Computed values

a free pair of neutral vanadium and technetium atoms (lowest electronic state found) was studied in scalar-relativistic r²SCAN, where its energy of the next electron configuration found above the lowest at 1.2 Å separation equals 0.86 eV, its energy of the next electron configuration found above the lowest at 1.3 Å separation equals 0.80 eV, its energy of the next electron configuration found above the lowest at 1.4 Å separation equals 0.85 eV and its energy of the next electron configuration found above the lowest at 1.5 Å separation equals 0.97 eV.
Within r²SCAN+rVV10, AlCl3(ads) on clean Ru(10-10) (coverage 1.09 per nm², intact) (remark: this method missed its lab check; counts from the monomer, though the vapour can be largely dimers) is found to have an Ead (negative values indicate attraction to the surface) of -3.64 eV.
Lu3Pd2Ga9 [Immm] (r2SCAN structure, axes a < b < c) was studied in r²SCAN + SOC + Boltzmann transport with a constant relaxation time (remark: the same calculation in r2SCAN missed its lab check on Hall coefficients for a constant mean free path; a component's sign depends on the scattering that is assumed), where its 295 K ordinary Hall coeff. (low field, B along a, − for electrons, + for holes) equals 6.38 ×10⁻¹⁰ m³/C, its ordinary Hall effect (OHE) coefficient in a weak b-axis magnetic field at 295 K (negative for electrons) equals 4.45 ×10⁻¹⁰ m³/C, its ordinary weak-field Hall coefficient at 295 K with the field along the c axis (negative for electron-like carriers) equals 5.95 ×10⁻¹⁰ m³/C and its direction-averaged ordinary low-field Hall coefficient RH at 295 K (negative for electrons) equals 5.59 ×10⁻¹⁰ m³/C.
Within B2GP-PLYP-D3(BJ)//ωB97X-D3(BJ), the electron-induced heterolytic cleavage RhF(CO)3 → Rh(CO)3⁺ + F⁻ in the gas phase (remark: not checked against measurements) is found to have a reaction threshold energy from thermochemistry at 0 K of 8.45 eV.
the reaction Mo(OH)N* → MoN* + OH* on Mo/N-terminated β-Mo2N(001) was studied in optB88-vdW//rev-vdW-DF2 (remark: the same calculation in rev-vdW-DF2 missed its lab check), where its activation energy from the adsorbed reactant equals 1.29 eV.
A pair made of a C atom occupying an O lattice site and H in an interstitial position in ferroelectric orthorhombic HfO2 (in its lowest form at each charge) was studied in r2SCAN (remark: not checked against measurements), where its lowest principal elastic dipole moment at charge -3 and EF = Ev (positive sign: defect expands the lattice) equals 8.0 eV, its intermediate principal value of the elastic dipole tensor (positive = expansive) for charge state -3, Fermi level at the VBM equals 17.9 eV and its P_max(q = -3, EF = E_VBM), largest eigenvalue of the elastic dipole tensor (positive = expansion) equals 25.9 eV.
Within r²SCAN + Boltzmann transport with a constant mean free path, Li5Tl2 [R-3m] (r2SCAN structure) (remark: this method missed its lab check; a component's sign depends on the scattering that is assumed) is found to have a 295 K ordinary Hall coeff. (low field, B along a, − for electrons, + for holes) of 1.06 ×10⁻¹⁰ m³/C, an ordinary weak-field Hall coefficient at 295 K with the field along the c axis (negative for electron-like carriers) of 1.07 ×10⁻¹⁰ m³/C and a direction-averaged ordinary low-field Hall coefficient RH at 295 K (negative for electrons) of 1.06 ×10⁻¹⁰ m³/C.
the dissociation of adsorbed CH3CH(CH3)OH into adsorbed CH3CH(CH2)OH and H on PF3-precovered Rh(111) (3.0 PF3 per nm²) (1.01 nm² cell) was studied in rev-vdW-DF2 (remark: this method missed its lab check on clean surfaces' barriers), where its activation energy from the adsorbed reactant equals 0.76 eV and its ΔETS relative to the clean surface (gas-phase reference for both) equals -0.08 eV.